Simulation summary

We ran r2SCAN with semicore states on an O atom (bonded to 2 In and 1 Ga at 1.85 to 2.25 Å) in amorphous InGaZnO$_{4}$ (quenched, defect-free, sample ID 5) (remark: such values missed their lab check; a learned potential made the glass) and found that its quadrupole coupling C_Q of ¹⁷O is -4.08 MHz.

We ran PBEsol ΔSCF on r2SCAN+rVV10 geometries on a surface Ru atom (bonded to 2 H and 9 Ru; level with the adsorbate-free surface's top heavy atom; one of 2 alike) beside reacted CF2 (turned into CHF2 (with H from the slab, on Ru)) on Ru(0001) fully covered with fcc-site H (adsorption density 0.99 nm⁻²) (remark: its lab check passed, but had no case like this; other products may be lower) and found that its core-level Ru 3d5/2 binding energy (from the Fermi level, calibrated to one measured line) is 279.72 eV and its core-level Ru 3d5/2 binding-energy shift (relative to the substrate's own line) is -0.28 eV.

We ran r2SCAN + Landauer transport on the Σ5 (310)[001] symmetric tilt grain boundary in bcc Mo (remark: this method missed its lab check) and found that its specific resistance is 0.666 fΩ m², its mean electron reflection probability is 45.0 % and its Landauer conductance per area is 0.6756 ×10¹⁵ S/m².

We ran DD-PBE0 on HSE06 geometries on a substitutional silver atom (AgSi) in Si (charge 0, spin 1/2, about Cs symmetry, nucleus: Si with 3 Si at 2.32 to 2.35 Å and 1 Ag at 2.48 Å, 3.97 Å from the atom with the most spin) (remark: not the lowest state that a search found; not HSE06's ground state; may be spin-contaminated; sensitive to the k-mesh; rough, as it's sensitive to the k-mesh; the isotropic part lacks core polarization) and found that its isotropic ²⁹Si hyperfine coupling a is 114 MHz and its axial ²⁹Si hyperfine coupling b (A∥ = a + 2b) is 33.0 MHz.

When the reaction O-H* + Si2H6 → O-SiH2(SiH3)* + H2 on a-SiO$_{2}$ slab with 4.1 surface OH per nm² (1.45 nm² of surface per supercell) is calculated with HSE06-D3(BJ)//r2SCAN+rVV10 (remark: r2SCAN+rVV10 missed its lab check on barriers; one patch of a glass that a learned potential made; the slab has a lower form), the activation barrier (from the adsorbed state) is 1.67 eV and the transition-state energy (relative to the separated reactants) is 1.01 eV.

When the reaction O-H* + HfI4 → O-HfI3* + HI on amorphous Al2O3 with 7.2 OH per nm² (1.11 nm² cell, gas at 10 Pa) is calculated with transition-state theory on ωB97M-V//r2SCAN+rVV10 (remark: not checked against measurements; one patch of a glass that a learned potential made; other bonds change too; the slab has a lower form), the Arrhenius activation energy of desorption of the gaseous product (250 °C) is 0.45 eV and the log10 of the rate constant of desorption of the gaseous product in s⁻¹ (250 °C) is 10.8.

When an O atom (neighbours Ga at 1.87 Å (which has 4 O), Ga at 1.91 Å (4 O), Ga at 1.93 Å (5 O); 2.3 Å from the defect) at an O vacancy (charge +2; the missing O was bonded to 3 Ga; nearest metals Ga at 2.0 Å, Ga at 2.1 Å, Ga at 2.7 Å, Ga at 3.0 Å and Ga at 3.0 Å) in amorphous Ga$_{2}$O$_{3}$ is calculated with r2SCAN with a full core hole (remark: such values missed their lab check; a learned potential made the glass), the shift of the onset of the O K-edge absorption (relative to the same atom without the defect) is 0.50 eV and the shift of the centroid of the O K-edge absorption (relative to the same atom without the defect) is 0.13 eV.

When an oxygen vacancy (VO) in bixbyite In$_{2}$O$_{3}$ (charge +1, spin 1/2, about C1 symmetry, nucleus: In with 5 O at 2.08 to 2.19 Å, with the most spin) is calculated with r2SCAN on HSE06 geometries (remark: probably depends on the cell's size), the quadrupole coupling eQVzz/h of ¹¹⁵In is -173 MHz and the net spin on the atom (in its Voronoi cell) is 0.102 electrons.

When the O PKA in HfO$_{2}$ (monoclinic baddeleyite structure, axes a < b < c, β = 99°, bonded to 4 Hf, 192-atom cell at 0 K, kicked along [0.17 -1 0.28], 30° from pointing at a bonded neighbour, on a line that passes 1.1 Å from the Hf atom 1.9 Å ahead) is calculated with r2SCAN molecular dynamics (remark: not checked against measurements), the energy stored in the relaxed damage (after a recoil of 35.7 eV) is 5.56 eV.